DFT results

Calculations on NaAgF2 (P63/mmc) with HSE06 yield a calculated band gap of 3.4 eV. With SevenNet-0 (machine-learned potential), we obtain for YZn3N3 (P63/mmc) (remark: without LO-TO splitting) a highest optical phonon frequency at Γ of 470 1/cm. Calculations on Ti8Pb3Ge (Imm2) with r2SCAN+SOC yield a calculated band gap of 0.0 eV. With r2SCAN, we obtain for Li2TlAsS4 (I-42m) a V/N of 23 A^3/atom. Calculations on Pb5SnTe6 (C2/m) with HISS yield a lowest zone-center optical phonon frequency (negative if imaginary) of -33.97 1/cm. Calculations on Mg3RhAg2 (P4/mmm) with HSE06 yield an average DOS within approximately ±0.2 eV of the Fermi level of 0.226 states/eV per atom. Calculations on ZrTaTi2 (Fm-3m) with TM yield a V/N of 18 A^3/atom. With r2SCAN+rVV10, we obtain for nickel orthogermanate (Ni2GeO4) (Fd-3m) ((001) plane strained biaxially by -2%) a magnetic moment of 0.6 μB per atom. Calculations on ordered Mg0.2Cd0.8Te0.4Se0.6 (P1) with r2SCAN yield a calculated lowest direct bandgap of 1.440 eV. Calculations on CrPd2 (Fmmm) with r2SCAN yield a calculated band gap of 0.0 eV. Calculations on La2Rh (R-3m) ((0001) plane strained biaxially by -2.4%) with rMGGAC yield a calculated band gap of 0.0 eV. Calculations on ordered AgCdInTe0.5Se2.5 (P1) (in the Ag2Zn2In2TeSe5 lattice) with PBEsol (remark: without LO-TO splitting) yield a highest optical phonon frequency at Γ of 237 1/cm.